{"compound": "Cu2Ga2Se2TeS", "space_group": "C2", "method": "PBE0+SOC", "arithmetic mean of the Voigt and Reuss shear moduli [GPa]": 31.51, "VRH Young's modulus [GPa]": 81.27, "maximum zone-centre vibrational frequency of the computational cell [cm⁻¹]": 330.1, "energy of mixing ΔE_mix (reference states: CuGaSeTe and CuGaSeS, both in space group I212121) [meV per atom]": 4.958, "ν (Hill average)": 0.290, "polycrystalline longitudinal sound velocity [km s⁻¹]": 4.447}
{"compound": "CsKC8N6", "space_group": "Cm", "method": "r²SCAN", "remark": "doubtful: two programs disagree under PBEsol", "V/N [Å³ per atom]": 20.5}